DFT results

Fe2CoMn (R3m), -1.5% (0001) biaxial strain by DFT-PBE (remark: doubtful) => electronic density of states near the Fermi level (within about 0.2 eV) 1.481 states/eV per atom, Fermi velocity averaged over the Fermi surface 2.531 10⁵ m/s, spin polarization near the Fermi level -3.46 %, largest on-site spin moment 1.939 Bohr magnetons, E(ε) − E(0) 8.431 meV/atom, mean in-plane stress (negative in compression) -6.681 GPa
Ta (elemental tantalum) (Im-3m), +0.5% (001) biaxial strain by RPBE => electronic density of states near the Fermi level (within about 0.2 eV) 1.365 states/eV per atom, Fermi velocity averaged over the Fermi surface 5.766 10⁵ m/s, E(ε) − E(0) 0.558 meV/atom, mean in-plane stress (negative in compression) 1.025 GPa
ordered Hf0.5Ti0.5IrSi2 (Pm) by DFT-PBE => electronic density of states near the Fermi level (within about 0.2 eV) 0.545 states/eV per atom
PdAuSn8 (C222) by vdW-DF-cx => electronic density of states near the Fermi level (within about 0.2 eV) 0.382 states/eV per atom
CsCl-type ruthenium monosilicide (Pm-3m), strained +3.6% in shear between [001] and [110] by DFT-PBE (remark: doubtful) => electronic density of states near the Fermi level (within about 0.2 eV) 0.126 states/eV per atom
WMoO2S2 (P-6m2), at 2 GPa by DFT-PBE => electronic density of states near the Fermi level (within about 0.2 eV) 0.113 states/eV per atom
monoclinic trinickel tetraselenide, +1.5% (010) biaxial strain by DFT (LDA) => electronic density of states near the Fermi level (within about 0.2 eV) 0.603 states/eV per atom
HfSi (Cmmm), on the lattice of TiSi by DFT (LDA) => electronic density of states near the Fermi level (within about 0.2 eV) 0.306 states/eV per atom
Pt2Si (P-62m), -3% biaxial strain in the (0001) plane by rev-vdW-DF2 => electronic density of states near the Fermi level (within about 0.2 eV) 0.223 states/eV per atom
Zr3Ag4Ge2 (P-62m), -3% equibiaxial strain in (0001), other strain components zero by DFT (LDA) => electronic density of states near the Fermi level (within about 0.2 eV) 0.354 states/eV per atom, E(ε) − E(0) 32.49 meV/atom, mean in-plane stress (negative in compression) -10.76 GPa
TaWS2Se2 (P-6m2), +0.8% uniaxial deformation along [11-20] by DFT (LDA) => electronic density of states near the Fermi level (within about 0.2 eV) 0.449 states/eV per atom
TaMoN2 (P-6m2) by DFT-PBEsol => electronic density of states near the Fermi level (within about 0.2 eV) 0.457 states/eV per atom, Fermi velocity averaged over the Fermi surface 4.756 10⁵ m/s
TaHfCN (R3m) by DFT-PBE => electronic density of states near the Fermi level (within about 0.2 eV) 0.291 states/eV per atom, Fermi velocity averaged over the Fermi surface 7.869 10⁵ m/s
PbGeSe2 (P-6m2), on the lattice of CdGeSe2 by DFT (LDA) => electronic density of states near the Fermi level (within about 0.2 eV) 0.430 states/eV per atom
Hf2AlTiC4 (Pmmm), +0.5% uniaxial deformation along [100] by DFT (LDA) => electronic density of states near the Fermi level (within about 0.2 eV) 0.326 states/eV per atom, E(ε) − E(0) 0.294 meV/atom, longitudinal stress in uniaxial tension (+) or compression (−) 1.806 GPa
NaCd2 (Fd-3m) by DFT (LDA) (remark: doubtful) => electronic density of states near the Fermi level (within about 0.2 eV) 0.352 states/eV per atom